{"compound": "a-InGaZnO4", "system": "O atom (bonded to 1 In, 1 Ga and 1 Zn; 2.70 Å from the defect) at interstitial H (charge -1; as H on metal; nearest metals Zn at 1.6 Å, In at 1.9 Å, Zn at 2.6 Å, Ga at 3.0 Å and In at 3.3 Å)", "method": "r²SCAN", "remark": "not checked against measurements; a learned potential made the glass; usually not the lowest form at this charge; without the cell's charged background, about 0.2 eV higher per unit of positive charge; with the core hole its sign may differ", "initial-state O 1s binding energy relative to the average for oxygen in the defect-free film [eV]": 0.13, "defect-induced initial-state shift in the O 1s binding energy of the same atom [eV]": 0.29}
{"compound": "iPrOH adsorbed on amorphous SiO2 with 2.1 OSiMe3 and 2.1 OH per nm²", "system": "not dissociated, surface concentration 0.69E14 cm-2", "method": "HSE06-D3//r2SCAN+rVV10", "remark": "not checked against measurements; distant slab atoms move, so it may depend on the cell's size; one small patch, and a learned potential made the glass; the surface is metastable, as it has a lower form", "binding energy to the surface (negative if bound) [eV]": -0.81}